Calculated properties

| formula | case | functional | remark | ¹⁷O C_Q [MHz] |
|---|---|---|---|---|
| amorphous InGaZnO4 of low density (4.75 g/cm³) | O atom (bonded to 2 In and 1 Zn; 3.59 Å from the defect) at interstitial H (charge -1; as a hydroxyl; nearest metals In at 2.5 Å, Zn at 2.5 Å, In at 2.8 Å, Ga at 2.9 Å and In at 3.0 Å) | LAK on r²SCAN geometries | such values missed their lab check; a learned potential made the glass; metals trap two of the electrons, and in HSE06 such forms are almost never as stable as charge +1 | 5.13 |